Computed values

adsorbed HBr on a fluorinated wz-ZnO (10-10) surface carrying 11.9 F atoms per nm², associative (non-dissociative) adsorption at 0.75 nm⁻² by r2SCAN+rVV10 (remark: the surface is metastable, as it has a lower form; at best metastable, as a reacted form is lower in r2SCAN+rVV10) -> d_min(Br_ads-Zn_surf) 3.08 Å, minimum H-bond length, adsorbate Br-H···F (H···acceptor distance) 1.64 Å, largest Br-H bond length change upon adsorption 0.044 Å
Si2N2O on Si(001), Si dangling bond (backed by three Si, a centre of the Pb family) near the interface, 0.8 Å into the Si from interface 1, total charge 0, reaction: Si-H → H in one of that atom's back bonds by RPBE (remark: one path at one site in one model; the same calculation in HSE06 missed its lab check) -> ΔE‡ (forward) 1.62 eV